Calculated properties

r2SCAN shifted to the HSE06 gap run on KLiMnSe2 (I-4m2) finished: photon energy at which the direct absorption coefficient reaches 1 μm⁻¹ = 3.39 eV, calculated offset of the absorption onset above the band gap = 0.39 eV, photon energy at which the direct absorption coefficient reaches 10 μm⁻¹ = 3.73 eV, direct contribution to the absorption coefficient at 589 nm = 0.00 per μm, ideal PCE at 0.5 μm absorber thickness (direct transitions only) = 1.4 %
r2SCAN+rVV10 shifted to the HSE06 gap run on KNaTiBr6 (P312) finished: photon energy at which the direct absorption coefficient reaches 1 μm⁻¹ = 2.88 eV, calculated offset of the absorption onset above the band gap = 0.03 eV, photon energy at which the direct absorption coefficient reaches 10 μm⁻¹ = 2.96 eV, direct contribution to the absorption coefficient at 589 nm = 0.00 per μm, ideal PCE at 0.5 μm absorber thickness (direct transitions only) = 5.9 %
r2SCAN shifted to the HSE06 gap run on K2SrCdF6 (P2_1/c) finished: photon energy at which the direct absorption coefficient reaches 1 μm⁻¹ = 7.59 eV, calculated offset of the absorption onset above the band gap = 0.57 eV, photon energy at which the direct absorption coefficient reaches 10 μm⁻¹ = 8.26 eV, direct contribution to the absorption coefficient at 589 nm = 0.00 per μm, ideal PCE at 0.5 μm absorber thickness (direct transitions only) = 0.0 %
r2SCAN shifted to the HSE06 gap run on CaMgAmNbO6 (Pc) finished: photon energy at which the direct absorption coefficient reaches 1 μm⁻¹ = 3.24 eV, calculated offset of the absorption onset above the band gap = 0.18 eV, photon energy at which the direct absorption coefficient reaches 10 μm⁻¹ = 3.35 eV, direct contribution to the absorption coefficient at 589 nm = 0.00 per μm, ideal PCE at 0.5 μm absorber thickness (direct transitions only) = 2.3 %
r2SCAN shifted to the HSE06 gap run on MgGa2GeO6 (C2/c) finished: photon energy at which the direct absorption coefficient reaches 1 μm⁻¹ = 4.19 eV, calculated offset of the absorption onset above the band gap = 0.11 eV, photon energy at which the direct absorption coefficient reaches 10 μm⁻¹ = 5.49 eV, direct contribution to the absorption coefficient at 589 nm = 0.00 per μm, ideal PCE at 0.5 μm absorber thickness (direct transitions only) = 0.0 %
r2SCAN+rVV10 shifted to the HSE06 gap run on C2H6O6Sr (P2_12_12_1) finished: photon energy at which the direct absorption coefficient reaches 1 μm⁻¹ = 7.18 eV, calculated offset of the absorption onset above the band gap = 0.09 eV, photon energy at which the direct absorption coefficient reaches 10 μm⁻¹ = 7.39 eV, direct contribution to the absorption coefficient at 589 nm = 0.00 per μm, ideal PCE at 0.5 μm absorber thickness (direct transitions only) = 0.0 %
r2SCAN+U shifted to the HSE06 gap run on Co3(AsO4)2 (I-4) finished: photon energy at which the direct absorption coefficient reaches 1 μm⁻¹ = 4.17 eV, calculated offset of the absorption onset above the band gap = 0.70 eV, photon energy at which the direct absorption coefficient reaches 10 μm⁻¹ = 5.02 eV, direct contribution to the absorption coefficient at 589 nm = 0.00 per μm, ideal PCE at 0.5 μm absorber thickness (direct transitions only) = 0.1 %
r2SCAN+rVV10 shifted to the HSE06 gap run on Ga(PHS3)(SH) (P1) finished: photon energy at which the direct absorption coefficient reaches 1 μm⁻¹ = 3.52 eV, calculated offset of the absorption onset above the band gap = 0.11 eV, photon energy at which the direct absorption coefficient reaches 10 μm⁻¹ = 4.19 eV, direct contribution to the absorption coefficient at 589 nm = 0.00 per μm, ideal PCE at 0.5 μm absorber thickness (direct transitions only) = 1.1 %
r2SCAN shifted to the HSE06 gap run on Na2PbUO6 (R3) finished: photon energy at which the direct absorption coefficient reaches 1 μm⁻¹ = 3.22 eV, calculated offset of the absorption onset above the band gap = 0.30 eV, photon energy at which the direct absorption coefficient reaches 10 μm⁻¹ = 3.59 eV, direct contribution to the absorption coefficient at 589 nm = 0.00 per μm, ideal PCE at 0.5 μm absorber thickness (direct transitions only) = 2.6 %
r2SCAN shifted to the HSE06 gap run on ordered Mg0.5Cd0.5S (P1) finished: photon energy at which the direct absorption coefficient reaches 1 μm⁻¹ = 2.99 eV, calculated offset of the absorption onset above the band gap = 0.06 eV, photon energy at which the direct absorption coefficient reaches 10 μm⁻¹ = 4.07 eV, direct contribution to the absorption coefficient at 589 nm = 0.00 per μm, ideal PCE at 0.5 μm absorber thickness (direct transitions only) = 4.6 %
r2SCAN+rVV10 shifted to the HSE06 gap run on C20H14O2S2 (C2/c) finished: photon energy at which the direct absorption coefficient reaches 1 μm⁻¹ = 3.00 eV, calculated offset of the absorption onset above the band gap = 0.03 eV, photon energy at which the direct absorption coefficient reaches 10 μm⁻¹ = 3.00 eV, direct contribution to the absorption coefficient at 589 nm = 0.00 per μm, ideal PCE at 0.5 μm absorber thickness (direct transitions only) = 4.1 %
r2SCAN shifted to the HSE06 gap+SOC run on RbTl2YCl6 (R3) finished: photon energy at which the direct absorption coefficient reaches 1 μm⁻¹ = 4.99 eV, calculated offset of the absorption onset above the band gap = 0.12 eV, photon energy at which the direct absorption coefficient reaches 10 μm⁻¹ = 5.11 eV, direct contribution to the absorption coefficient at 589 nm = 0.00 per μm, ideal PCE at 0.5 μm absorber thickness (direct transitions only) = 0.0 %
r2SCAN+U shifted to the HSE06 gap run on Ba2V3HP6O22 (P-1) finished: photon energy at which the direct absorption coefficient reaches 1 μm⁻¹ = 3.17 eV, calculated offset of the absorption onset above the band gap = 0.02 eV, photon energy at which the direct absorption coefficient reaches 10 μm⁻¹ = 5.41 eV, direct contribution to the absorption coefficient at 589 nm = 0.00 per μm, ideal PCE at 0.5 μm absorber thickness (direct transitions only) = 2.3 %
r2SCAN+rVV10 shifted to the HSE06 gap run on C12H17OP (P21) finished: photon energy at which the direct absorption coefficient reaches 1 μm⁻¹ = 5.12 eV, calculated offset of the absorption onset above the band gap = 0.07 eV, photon energy at which the direct absorption coefficient reaches 10 μm⁻¹ = 5.30 eV, direct contribution to the absorption coefficient at 589 nm = 0.00 per μm, ideal PCE at 0.5 μm absorber thickness (direct transitions only) = 0.0 %
r2SCAN shifted to the HSE06 gap run on KSeF5 (Pnma) finished: photon energy at which the direct absorption coefficient reaches 1 μm⁻¹ = 6.36 eV, calculated offset of the absorption onset above the band gap = 0.10 eV, photon energy at which the direct absorption coefficient reaches 10 μm⁻¹ = 6.87 eV, direct contribution to the absorption coefficient at 589 nm = 0.00 per μm, ideal PCE at 0.5 μm absorber thickness (direct transitions only) = 0.0 %
r2SCAN shifted to the HSE06 gap run on SrInNbO5 (C2/c) finished: photon energy at which the direct absorption coefficient reaches 1 μm⁻¹ = 4.61 eV, calculated offset of the absorption onset above the band gap = 0.43 eV, photon energy at which the direct absorption coefficient reaches 10 μm⁻¹ = 4.98 eV, direct contribution to the absorption coefficient at 589 nm = 0.00 per μm, ideal PCE at 0.5 μm absorber thickness (direct transitions only) = 0.0 %